DFT results

monoclinic Mo3S2Se3Te (space group Cm) by r²SCAN+D3(BJ) => unit-cell edge length a 17.08 Å, lattice parameter b 3.297 Å, cell parameter along the c axis 6.787 Å, density ρ 6.478 g/cm³, nearest-neighbor distance averaged over all atoms 2.478 Å, angle β between the conventional lattice vectors a and c 106.1 degrees
monoclinic InGa6P2As5 (space group Cm), neutral arsenic monovacancy (site 4 of 5), 42-atom supercell, referenced to the pure elements by mBEEF (remark: doubtful: it includes the strain energy of another functional's geometry) => E_f 3.84 eV
tetragonal Ca2Pt4CuSi3 (space group P-4m2), neutral calcium-on-silicon antisite defect (4-fold site), 30-atom supercell by HISS => mean density of states in a window of roughly ±0.4 eV centred on EF 0.328 states/eV per atom
monoclinic Pb4GeTe5 (space group C2/m), neutral tellurium monovacancy (site 2 of 3), 30-atom supercell, referenced to the pure elements by HSE06 (remark: doubtful: it includes the strain energy of another functional's geometry) => E_f 2.24 eV
TiPt8 (space group I4/mmm), Au substituting for Pt (next to 11 Pt and 1 Ti), 12.5% Au by r²SCAN+SOC => mean density of states in a window of roughly ±0.4 eV centred on EF 0.788 states/eV per atom
orthorhombic AgInTiS3 (space group Cmcm), (010)-oriented surface, d_slab = 7.6 Å by HSE06 (remark: doubtful: it includes the strain energy of another functional's geometry) => γ_surf 0.38 J m⁻²
rhombohedral Pt2CuIn4 (space group R-3m), palladium at the platinum position, 1 of 8 replaced by r²SCAN+SOC => substitution energy 0.32 eV
tetragonal Ti4VIr3 (space group I4/mmm), (100)-oriented surface, d_slab = 4.3 Å by HSE06 => workfunction 4.39 eV